Compound & Symmetry & System & Method & Remark & Result \\
\hline
SnGe$_2$SiO$_8$ & No. 10 & $\mathrm{V_{Si}}$ (q = 0), 48 atoms per supercell, pure elements as reference & hybrid DFT (HSE06) & doubtful: it includes the strain energy of another functional's geometry & defect formation energy 14.9 eV \\
La$_8$Ir$_3$(0001) surface & No. 148 & d$_{slab}$ = 8.1 Å & BLYP & doubtful & work function 1.1 eV \\
PdCu$_5$Zn$_6$ & No. 65 & - & PET-MAD-S 1.6 (machine-learned potential) & - & energy of formation -0.2 eV/atom \\
Zr$_4$NiSn & No. 124 & - & DFT (r2SCAN) & - & lattice constant a 6.692 Å; lattice constant c 5.593 Å \\
Sr$_3$SiCl$_2$ & No. 12 & $\mathrm{Se_{Cl}}$, 1/10 substitution & SCAN+rVV10 & doubtful: it includes the strain energy of another functional's geometry & substitution energy 0.0 eV \\
YAgS$_2$(001) surface & No. 113 & d$_{slab}$ = 4.1 Å & DFT (r2SCAN) & - & ionization energy 6.2 eV \\
ordered InP$_{0.2}$As$_{0.8}$(100) surface & No. 44 & d$_{slab}$ = 6.4 Å & DFT (PBEsol) & - & theoretical smallest direct gap 0.576 eV \\
Co$_3$Ni$_2$(11$\bar{2}$0) surface & No. 166 & d$_{slab}$ = 7.3 Å & DFT (r2SCAN) & - & net moment 1.4 μB/atom \\
MgZn$_4$S$_3$Te$_2$(11$\bar{2}$0) surface & No. 160 & d$_{slab}$ = 8.0 Å & hybrid DFT (HSE06) & - & theoretical band gap 3.0 eV \\
Ba$_2$Au$_4$AgSi$_3$ & No. 115 & $\mathrm{V_{Ba}}$ (q = 0), 30 atoms per supercell, pure elements as reference & r²SCAN+SOC & doubtful: it includes the strain energy of another functional's geometry & defect formation energy 3.8 eV \\
SnGeSeTe & No. 9 & - & MACE-MPA-0 (machine-learned potential) & without LO-TO splitting & top optical phonon 154 cm-1 \\
Sr4Mg3Al & P4/mmm & neutral Sr vacancy (8-fold site), 32-atom cell & BEEF-vdW & - & density of states within about 0.4 eV of the Fermi level 0.837 states/eV per atom \\
Fe$_{11}$Si$_5$ & No. 221 & $\mathrm{In_{Fe}}$ (next to 3 Fe and 5 Si), dopant: In, 4.55% & DFT (r2SCAN) & - & lattice constant a 5.678 Å; mean distance from the doped site to its 8 nearest neighbours 2.647 Å; change in volume per atom 7.947 % \\
FeCoB$_2$ & No. 38 & - & PET-OMat-S (machine-learned potential) & - & shear modulus (Hill average) 144.3 GPa; Young's modulus (Hill average) 369.5 GPa; energy of mixing from FeB and CoB in the Cmcm structure 9.533 meV/atom; Poisson's ratio (Hill average) 0.280; longitudinal speed of sound in a polycrystal 8.099 km/s; transverse speed of sound in a polycrystal 4.474 km/s \\
NbV$_2$S$_6$ & No. 8 & - & PET-OMat-S (machine-learned potential) & doubtful: it includes the strain energy of another functional's geometry & energy of mixing from NbS2 and VS2 in the R3m structure 16.57 meV/atom \\
Ba3IrO6 & C2/m & - & hybrid DFT (HSE06) & - & lattice constant a 10.47 Å; lattice constant b 6.077 Å; lattice constant c 6.298 Å; density 6.947 g/cm³; mean distance to the nearest neighbour 2.146 Å; β of the conventional cell 123.3 ° \\
Pb$_5$GeSe$_6$ & No. 189 & - & DFT (PBEsol) & - & elastic Debye temperature 171.2 K \\
TiTaCu(100) surface & No. 129 & d$_{slab}$ = 8.0 Å & HSEsol & - & work function 3.6 eV \\
Ga$_3$Al$_5$P$_5$As$_3$ & No. 8 & $\mathrm{Si_{Al}}$ (site 2 of 5), dopant: Si, 10% & DD-RSH-CAM & doubtful & net spin moment of the cell 0.000 μB; largest spin moment on one atom 0.000 μB \\
Zr$_3$Se$_2$(100) surface & No. 139 & d$_{slab}$ = 5.5 Å & hybrid DFT (HSE06) & - & theoretical band gap 0.0 eV \\
lanthanum cuprate & No. 64 & $\mathrm{Cd_{La}}$, 1/8 substitution & DFT (PBEsol) & - & density of states within about 0.4 eV of the Fermi level 0.189 states/eV per atom \\
Sc$_7$NiI$_{12}$ & No. 148 & $\mathrm{I_{i}}$ (q = 0), supercell size: 40 atoms & B1WC & doubtful & theoretical widest gap near the Fermi level 0.606 eV; theoretical gap between filled and empty levels 0.606 eV \\
SrOs2O6 & P-31m & - & DFT (PBEsol) & - & lattice constant a 5.314 Å; lattice constant c 5.106 Å; density 7.501 g/cm³; mean distance to the nearest neighbour 2.017 Å \\
BaYb$_2$NiO$_5$ & - & (100) slab, thickness of about 7 Å, with substitution of the outermost Ni by Co & DFT (PBEsol) & doubtful; 4f levels left out & ionization energy 2.4 eV \\
CsGdS$_2$ & No. 194 & $\mathrm{V_{Gd}}$ (q = 0), supercell size: 32 atoms & DFT (PBEsol) & doubtful: the run may have ended in a false, metastable or unconverged electronic or spin state & theoretical widest gap near the Fermi level 1.666 eV \\
BaAg$_2$IrF$_8$ & No. 10 & $\mathrm{V_{F}}$ (q = 0) (2-fold site), supercell size: 36 atoms & hybrid DFT (HSE06) & - & net spin moment of the cell 2 μB; largest spin moment on one atom 0.621 μB \\
Ta2Nb3C2N3 & P3m1 & neutral Nb vacancy (site 2 of 3), 40-atom cell, from the pure elements & PET-OMat-S (machine-learned potential) & - & defect formation energy 4.9 eV \\
MgCdZn$_6$S$_8$ & No. 111 & $\mathrm{V_{Zn}}$ (q = 0) (site 2 of 3), supercell size: 32 atoms & DFT (PBEsol) & doubtful: the moment doesn't fit the electron count, so bands are partly filled on this k-mesh & net spin moment of the cell 0.617 μB; largest spin moment on one atom 0.090 μB \\
Ba$_2$SbSnP(100) surface & No. 11 & d$_{slab}$ = 22.1 Å & TM & doubtful: it includes the strain energy of another functional's geometry & surface energy 0.3 J/m2 \\
Y$_4$In$_3$GaAl$_8$ & No. 139 & - & DFT (r2SCAN) & - & density of states within about 0.4 eV of the Fermi level 0.330 states/eV per atom; energy of mixing from YGaAl2 and YInAl2 in the P4/mmm structure 3.683 meV/atom \\
Hf$_3$Ti$_3$Ni$_4$Zn$_2$ & No. 139 & - & DFT (r2SCAN) & doubtful: the cell and its end members may not have kept one structure & energy of mixing from Ti3Ni2Zn and Hf3Ni2Zn in the P4/mmm structure 12.17 meV/atom \\
Cs2AuAs & Cmcm & neutral As vacancy, 32-atom cell & DFT (r2SCAN) & doubtful: the moment doesn't fit the electron count, so bands are partly filled on this k-mesh & net spin moment of the cell 0.695 μB; largest spin moment on one atom 0.032 μB \\